crystal; space group; method; remark; mixing energy relative to Hf3ZrO8 and ZrTi3O8 in the I-42m structure [meV atom⁻¹]
HfZrTi2O8; I-4; DFT-PBE; doubtful: the cell and its end members may not have kept one structure; -56.84